Calculated properties

formula & case & theory & remark & Ar projectile depth at deepest penetration (from the topmost host atom, positive downward) [Å] & closest-approach distance r$_{min}$ of the projectile to any silicon atom [Å] & maximum E$_{recoil}$ over all Si atoms of the slab [eV] \\
\hline
clean Si(100)-p(2×2) with buckled dimers & one impact of a neutral 25 eV Ar atom, incident at 30° from the normal, on a line that passes 0.69 Å from Si at the top and 1.27 Å from Si 1.4 Å below the top, slab at 0 K & r2SCAN molecular dynamics & one trajectory, not a mean & 0.90 & 1.59 & 10.71 \\